First-principles data

| Compound | Symmetry | Theory | Remark | Maximum local magnetic moment [Bohr magnetons] | Spontaneous magnetization [T] | Absolute DOS spin polarization at E_F [%] |
|---|---|---|---|---|---|---|
| NaSr23B8N24 | P4/mmm | DFT (r2SCAN) | the magnetic order is undecided | 0.15 | 0.01 | 75 |